Crystal & Case & Functional & Remark & Assigned motion's contribution to the vibrational band [%] \\
\hline
amorphous SiO₂ slab bearing 4.1 OH per square nanometer of surface & band of the skeletal bend at N bonded to two C and Si (mixed with the skeletal bend at Si bonded to two C, N and O; one mode per cell) at the reacting site after the step O-H* + SiMe3(NMe2) → O-SiMe2(NMe2)* + CH4, slab model with a cell area of 1.5 nm² & r²SCAN+rVV10 & one small patch, and a learned potential made the glass; noisy force constants; the product may have lower forms; less sure, as it couples to atoms that were held & 43 \\